Simulation summary

Crystal & System & Theory & Remark & Result \\
\hline
(OH + H)/Si(100)-(2×1) (one pair per dimer, all OH on one side of the row) & Al atom (bonded to C and 2 Cl, and to O of the surface) of intact adsorbed AlMeCl2, surface coverage 0.85 nm⁻² & HSE06 ΔSCF on r²SCAN+rVV10 geometries & its lab check passed, but had no case like this; the surface is metastable, as it has a lower form; its calibration, in a metal, may not carry over & Al 2p3/2 BE (vs. E$_{vac}$ of the adsorbate-free surface, one-point calibration to experiment) 78.83 eV \\
adsorbate-free Al(111) & surface Al atom (bonded to 6 Al, and to F of the adsorbate; 0.4 Å above the adsorbate-free surface's top heavy atom) beside reacted hexafluorobutadiene (split into 2 × F (on Al) and C4F4 (on Al)), surface coverage 0.91 nm⁻² & PBEsol ΔSCF on r²SCAN+rVV10 geometries & its lab check passed, but had no case like this; other products may be lower & binding energy of the Al 2p3/2 photoemission line (zero at the Fermi level, calibrated using one measured line) 72.87 eV; XPS chemical shift of Al 2p3/2 from the substrate component 0.23 eV \\